We ran MS-B86bl on CoSr2PO6 (Fm-3m) and found that its volume is 10.9 Å³ per atom.
When Be2SrNa2F8 (R-3m) is calculated with DFT-PBEsol (remark: doubtful), the hole mass (harmonic mean over directions) is 4.392 m_e.
We ran r2SCAN+D3(BJ)-ATM on Zn3N2 (P-3m1) and found that its volume is 10.8 Å³ per atom.
We ran SevenNet-l3i5 (machine-learned potential) on Ga2Ni3IrMn2 (P-4m2) and found that its lowest optical phonon at the zone centre (negative if imaginary) is 100.8 cm⁻¹.
When ZnCd2SSe2 (Cmc21) (+2.4% [100] uniaxial strain, lateral dimensions fixed) is calculated with DFT-HSE06, the theoretical smallest direct gap is 1.940 eV, the energy relative to the unstrained cell is 3.406 meV/atom and the uniaxial stress, positive in tension is 2.010 GPa.
When Au2Ge (Fm-3m) is calculated with DFT-r2SCAN, the formation energy is 0.12 eV per atom.
We ran DFT-r2SCAN on Hf3B2 (P4/mbm) and found that its formation energy is -0.48 eV per atom.
We ran PBEsol+D3(BJ) on ZnGaF5 (Immm) (+3% uniaxial strain along [100]) and found that its mean electron effective mass is 0.42 electron masses.
When NbVC2 (P-6m2) (5 GPa) is calculated with DFT-PBEsol, the density of states within about 0.2 eV of the Fermi level is 0.482 states/eV per atom and the mean Fermi velocity is 4.198 10⁵ m/s.
When ZrLi3NaSe2S2 (Cmm2) is calculated with DFT-r2SCAN, the density is 2.537 g/cm³, the mean distance to the nearest neighbour is 2.513 Å, the lattice constant a is 8.698 Å, the lattice constant b is 8.721 Å, the lattice constant c is 6.162 Å and the mean distance from the Li site to its 4 nearest neighbours is 2.604 Å.
We ran vdW-DF-C09 on SnAg2PbS4 (I222) (relaxed from I222 variant 1) (remark: doubtful: it includes the strain energy of another functional's geometry) and found that its formation energy is -0.38 eV per atom.
We ran DFT-r2SCAN on Ga3B3As4Sb2 (P3m1) (in the unit cell of Al3B3As4Sb2) and found that its density of states within about 0.4 eV of the Fermi level is 0.105 states/eV per atom.